First-principles data

We ran GGA-PBEsol on the (211) surface of HfZnGa2 in P4/mmm and found that its surface energy is 1.55 J/m².

We ran r²SCAN on the (101) surface of Ag2ZnSiTe4 in I-42m and found that its surface energy is 0.28 J/m².

When the (100) surface of LuAu2ScSe2S2 in Pmc21 is calculated with r²SCAN, the surface energy is 0.59 J/m².

When the (11-2) face of Cu1 Hf1 Zr1 in C2/m is calculated with r²SCAN, the surface energy is 1.96 J/m².

We ran r2SCAN+rVV10 on the (110) face of trifluorosulfonium tetrafluoroborate in Cmc2₁ and found that its surface energy is 0.18 J/m².

We ran GGA-PBEsol on the (114) face of Al6 Hf1 Zr1 in I4mm and found that its surface energy is 1.58 J/m².

We ran r²SCAN on the (110) face of Be2 Ge1 O4 in I-4 and found that its surface energy is 1.71 J/m².

When the (112) surface of Sr2Bi2CuTi3O12 in C2 is calculated with r²SCAN (remark: may be polar), the surface energy is 0.97 J/m².

When the (001) surface of TiTaO4 in Pmn21 is calculated with r²SCAN, the surface energy is 1.05 J/m².

We ran r²SCAN on the (001) face of B4 Mo1 Ni2 Ta2 Tc1 in Pmm2 (spin polarization neglected) and found that its surface energy is 3.47 J/m².

We ran r²SCAN on the (10-17) face of Al1 Os4 Zr3 in R-3m and found that its surface energy is 2.77 J/m².

When the (100) surface of CsCuMgTe3 in Cmcm is calculated with r2SCAN+rVV10, the surface energy is 0.22 J/m².

We ran r²SCAN on the (31-1) face of palladium diselenide in C2/c and found that its surface energy is 0.61 J/m².

When the (01-18) face of Cd1 Mg1 Se1 Te1 in R3m is calculated with r2SCAN+rVV10, the surface energy is 0.43 J/m².

We ran r²SCAN on the (102) surface of ZnAl2SiN4 in I-42m and found that its surface energy is 2.47 J/m².

We ran r²SCAN on the (100) surface of In18O19 in Imm2 and found that its surface energy is 0.73 J/m².

We ran r²SCAN on the (111) face of B1 Co5 Ge2 in I4/mcm and found that its surface energy is 1.69 J/m².

When the (110) face of Cs2 F6 Fe1 K1 in Fm-3m is calculated with r²SCAN, the surface energy is 0.39 J/m².

We ran r2SCAN+rVV10 on the (102) surface of BSBr in P212121 and found that its surface energy is 0.14 J/m².

We ran r2SCAN+rVV10 on the (102) surface of In4Bi3 in P21/m and found that its surface energy is 0.51 J/m².

We ran r²SCAN on the (015) surface of Sc6Ag5 in Immm and found that its surface energy is 1.27 J/m².

We ran r2SCAN+rVV10 on the (311) surface of InPb2Bi in P4/mmm and found that its surface energy is 0.47 J/m².

When the (100) face of C1 Ca4 O1 Pb2 Sc2 in P4/mmm is calculated with r²SCAN, the surface energy is 1.10 J/m².

When the (113) face of Cr1 Hf1 O6 Sb1 in Pnc2 is calculated with r2SCAN+U (remark: may be polar), the surface energy is 1.56 J/m².

When the (023) face of Hf2 Ir3 Ti1 Zn3 in Cmcm is calculated with r²SCAN, the surface energy is 1.87 J/m².

When the (01-12) face of Cu1 Lu1 Te2 in P3m1 is calculated with r²SCAN, the surface energy is 0.34 J/m².

When the (11-2) surface of Y4Zr3O12 in C2/m is calculated with r²SCAN, the surface energy is 0.92 J/m².

When the (201) face of B3 N1 Sc3 in C2/m is calculated with GGA-PBEsol, the surface energy is 2.01 J/m².

We ran r²SCAN on the (111) face of polonium dioxide in Pa-3 (remark: perhaps lowered by a distortion) and found that its surface energy is 0.47 J/m².

We ran r2SCAN+rVV10 on the (100) face of defect chalcopyrite mercury thiogallate and found that its surface energy is 0.62 J/m².

We ran GGA-PBEsol on the (010) face of Fr2 O3 Si1 in C2/m and found that its surface energy is 0.19 J/m².

When the (01-14) face of Ga1 In1 Se2 Si1 in P3m1 is calculated with r2SCAN+rVV10 (remark: may be polar), the surface energy is 0.80 J/m².